Simulation summary

When tetragonal LaAgOSe (P4/nmm) is calculated with r2SCAN meta-GGA, the shortest La–O bond length is 2.39 Å and the shortest Ag–Se bond length is 2.77 Å. We ran r2SCAN meta-GGA on La2SiO4Te (Pbcm) and found that its shortest Si–O bond length is 1.63 Å, its shortest La–O bond length is 2.51 Å and its shortest La–Te bond length is 3.24 Å. When tetragonal Ti$_{3}$Ag$_{2}$ (I4/mmm) is calculated with r2SCAN meta-GGA, the shortest Ti–Ag bond length is 2.79 Å and the shortest Ti–Ti bond length is 2.84 Å. When tetragonal Ca$_{3}$Cu$_{2}$O$_{4}$F$_{2}$ (I4/mmm) is calculated with r2SCAN+U, the shortest Cu–O bond length is 1.91 Å, the shortest Ca–F bond length is 2.24 Å and the shortest Ca–O bond length is 2.43 Å. We ran r2SCAN+rVV10 on monoclinic CsK$_{5}$I$_{6}$ (C2/m) and found that its shortest K–I bond length is 3.42 Å and its shortest Cs–I bond length is 3.71 Å. When tetragonal CdMoSbO$_{6}$ (P4$_{2}$nm) is calculated with r2SCAN+U, the shortest Mo–O bond length is 1.91 Å, the shortest Sb–O bond length is 1.94 Å and the shortest Cd–O bond length is 2.16 Å. When monoclinic TlH$_{2}$Cl$_{3}$ (C2/c) is calculated with r2SCAN meta-GGA, the shortest H–Cl bond length is 1.36 Å and the shortest Tl–Cl bond length is 3.09 Å. We ran r2SCAN+U on akatoreite (Mn$_{9}$Al$_{2}$Si$_{8}$O$_{24}$(OH)$_{8}$) and found that its shortest H–O bond length is 0.97 Å, its shortest Si–O bond length is 1.60 Å, its shortest Al–O bond length is 1.88 Å and its shortest Mn–O bond length is 2.01 Å.